Calculated properties

InGaZnO₄ (amorphous, surface OH: 6.9 nm⁻²), band of the bend of OH bonded to two Zn (the lower in wavenumber of 2 such; one mode per cell) at the reacting site after the step O-AlCl2* + H2O → O-AlCl(OH)* + HCl (earlier: AlCl3 monomer binds at O-H and loses Cl as HCl), cell area 1.2 nm² by r²SCAN+rVV10 (remark: not checked against measurements; one small patch, and a learned potential made the glass; noisy force constants; the product may have lower forms) => infrared band strength per cell for out-of-plane polarisation 18 km/mol
4H-SiC, magnesium-for-silicon substitution adjacent to a vanadium-for-silicon substitution, 4H polytype, charge -2, C1 symmetry, local vibrational mode: the 4th highest of 4, mostly of atoms other than the defect's Mg, in a phonon gap by r²SCAN (remark: its lab check passed, but had no case like this) => harmonic wavenumber shift Δν̃ of the ²⁶Mg-labelled defect relative to the ²⁴Mg defect -1.3 cm^-1, ¹²C→¹³C isotope shift of the harmonic frequency for one C atom 2.10 Å from the defect's Mg -15.1 cm^-1
SiH2(NHtBu)2 adsorbed on a free monolayer of WSe2, molecularly adsorbed at 0.66 per nm² by r²SCAN+rVV10 (remark: not checked against measurements) => E_slab+ads − E_slab − E_ads,free -0.65 eV
clean Mo(110), band of the symmetric stretch of H bonded to Mo and Si (mixed with the antisymmetric stretch of H bonded to Mo and Si; 2 modes per cell) at the reacting site after the step SiH4 → SiH3* + H*, cell area 1.1 nm² by rev-vdW-DF2 (remark: not checked against measurements; the product may have lower forms) => infrared band strength per cell for out-of-plane polarisation 21 km/mol
gaseous GeOCl, name: chlorooxogermanium by binary-encounter-Bethe (BEB) theory on G0W0 levels//ωB97X-D3(BJ) (remark: not checked against measurements) => rate coefficient for ionization by electron impact (Maxwell–Boltzmann distribution, k_BT_e = 2 eV) 1.5e-16 m³/s, rate coefficient for ionization by electron impact (Maxwell–Boltzmann distribution, k_BT_e = 3 eV) 1.5e-15 m³/s, rate coefficient for ionization by electron impact (Maxwell–Boltzmann distribution, k_BT_e = 5 eV) 1e-14 m³/s, rate coefficient for ionization by electron impact (Maxwell–Boltzmann distribution, k_BT_e = 10 eV) 5.6e-14 m³/s
O-site vacancy in amorphous quaternary In–Ga–Mg–O, In:Ga:Mg = 1:1:1 by DD-PBE0 (remark: a learned potential made the glass; not checked against measurements; in r2SCAN it would probably ionise first at most sites; a larger cell would probably lower r2SCAN's barrier at most sites) => σ over sites of the lowest single-hop barrier for vacancy migration, charge 0 0.43 eV
thermal ALD of Cu on Cu(111) from Cu(hfac)2, then N2H4, doses: 10 Pa for 2 s then 100 Pa for 10 s, with 5 s purges, hfac: hexafluoroacetylacetonate by a mean-field microkinetic model on optB88-vdW//rev-vdW-DF2 (worse than guessing on published processes) (remark: this model missed its lab check; the precursor already loosens a ligand as it lands; the model has no sink for the precursor's carbon, so any that stays limits growth; self-limited growth, with solid C favoured) => net Cu growth per cycle at 400 °C 0.98 atoms/nm²
gas-phase formation of Hf(SiCl₃)F₃ and HF from HfF₄ and SiHCl₃ by silylation by transition-state theory with Eckart tunneling on CCSD(T)//ωB97X-D3(BJ) (remark: not checked against measurements; its basis overbinds saddles with such heavy atoms, so the barrier is probably too low) => decadic logarithm of the reaction rate constant in cm³ per molecule per second at 100 °C in the high-pressure limit -42.6, decadic logarithm of the reaction rate constant in cm³ per molecule per second at 200 °C in the high-pressure limit -36.6, decadic logarithm of the reaction rate constant in cm³ per molecule per second at 300 °C in the high-pressure limit -32.6, decadic logarithm of the reaction rate constant in cm³ per molecule per second at 400 °C in the high-pressure limit -29.8
Ge, S_Ge-Sn_Ge pair, most stable configuration of each charge state by r²SCAN => ε(1+/0) − E_v 0.38 eV, d(E_T − E_V)/dp, +1/0 level -19 meV/GPa, pressure coefficient of the depth of the (+1/0) charge transition level below the conduction band edge 66 meV/GPa
V₂N (P3̄1m), bound C–vacancy pair, with the vacancy on the V site,, C adjacent to 6 V, with N of the host shifted off the regular lattice sites by PBEsol on rescaled r²SCAN geometries (remark: not checked against measurements; the lowest interstitial has a host atom off its site, which may take a high barrier to reach; in the undisturbed crystal it would dissolve less, bind to vacancies more strongly and perhaps move faster; a site further from the vacancy may bind it more) => interstitial C–vacancy binding energy without zero-point correction (positive = attractive) 0.03 eV, zero-point-corrected vacancy binding energy E_bind of interstitial C (ZPE from r2SCAN, positive when binding is favorable) 0.03 eV
monoclinic ZrO₂ (P2₁/c), C_O-Mg_Zr pair, charge 0, spin 1, on the O site with 3 Zr at a mean 2.09 Å, about C1 symmetry, nucleus: O with 3 Zr at 2.15 to 2.21 Å and 1 Mg at 2.27 Å, 2.7 Å from the atom with the most spin by r²SCAN on HSE06 geometries (remark: in a test radical the isotropic part was over 25% off the all-electron value) => isotropic hyperfine interaction with the oxygen-17 nucleus -10.3 MHz, ¹⁷O dipolar hyperfine coupling T (A∥ = a_iso + 2T) -2.39 MHz
bare diamond(100) with an (2×1) reconstruction of symmetric dimers, Si atom (in C2H6ClSi; bonded to 2 C and Cl, and to C of the surface) of reacted SiMe3Cl (split into C2H6ClSi (on C) and CH3 (on C)), coverage 0.99 × 10¹⁴ cm⁻² by HSE06 ΔSCF on r²SCAN+rVV10 geometries (remark: not checked against measurements; other products may be lower) => Si 2p3/2 BE shift referenced to Si attached to 3 C and one Cl in chlorotrimethylsilane vapor -0.24 eV
hydroxylated monoclinic HfO₂ (1̄11) facet with 2.3 terminal OH and 2.3 μ-OH groups per nm², C atom (in C8H18HfO2; bonded to O and 3 C; one of 2 alike) of the adsorbed product of the step O-H* + O-Hf(OtBu)3* → (O)2Hf(OtBu)2* + tBuOH (earlier: Hf(OtBu)4 binds at O-H and loses OtBu as tBuOH), coverage 0.76 × 10¹⁴ cm⁻² by HSE06 ΔSCF on r²SCAN+rVV10 geometries (remark: not checked against measurements; the product may have lower forms) => core-level C 1s binding-energy shift (relative to C bonded to O and 3 C in gaseous Hf(OtBu)4) -0.40 eV
the second transition state in the aqueous cleavage of the Si-Si bond of SiF2-Si on an edge of a ten-atom cage cut from silicon and capped with H, as on a (100) face (a cluster model of silicon) by water (helped by H3PO4), 3 further explicit waters, etchant at 1 mol/L, associative path; at this point: Si-Si breaks and 2 H transfers by ωB97M-V/SMD//B3LYP-D4 => Wiberg index of the scissile Si–Si bond to the leaving group 0.11, partial charge on the central Si from IAO population analysis 1.59 e, net atomic charge of the leaving Si from IAO population analysis -0.43 e
polar o-Hf₀.₅Zr₀.₅O₂ with 6.25% of the cations replaced by Ca and 3.12% of the O sites left vacant as compensation, in-plane cell vectors of the polar phase's (111) plane scaled by 0% biaxial strain, own orientation of lowest energy, one special quasi-random Hf₁₅Zr₁₅Ca₂O₆₂ cell by GGA-PBEsol (remark: not checked against measurements) => shortest edge length of the pseudo-cubic unit cell 5.042 angstrom, intermediate pseudocubic lattice constant 5.101 angstrom, longest pseudocubic lattice constant 5.243 angstrom
otherwise H-covered Si(001)-2×1, with its top layer of Ge, reaction SnH2* → Sn* + H2(g) (elimination from an adsorbed fragment; the group's H leaves with one of its own H atoms) bridging the two atoms of one dimer (Ge and Ge), 2.36 nm² supercell by r²SCAN+rVV10 => zero-point energy correction to ΔE, products separated -0.08 eV